LaBe2B2O6F in Pmn21 by r2SCAN, static, by perturbation theory => max. static d_eff (all polarizations parallel) 1.55 pm/V, static powder d_eff 1.27 pm/V
ordered Cs2Te1.5Se0.5S in P1 by r2SCAN, static, by perturbation theory => max. static d_eff (all polarizations parallel) 390.87 pm/V, static powder d_eff 188.23 pm/V
TlNbI3Br2Cl in P1 by r2SCAN, static, by perturbation theory => max. static d_eff (all polarizations parallel) 166.71 pm/V, static powder d_eff 86.52 pm/V
CsTiBO4 in F-43m by r2SCAN, static, by perturbation theory => max. static d_eff (all polarizations parallel) 6.75 pm/V, static powder d_eff 4.94 pm/V